AlYO$_2$S [P4mm, no. 99] by HSE06 → a 3.643 Å, c lattice constant 5.468 Å
BiGa$_4$Au$_3$Sr$_2$ [C222, no. 21], substitutional Pd impurity at the Au site (5-fold site), substituted fraction x = 1/9 by r2SCAN → ΔE$_{sub}$ -0.24 eV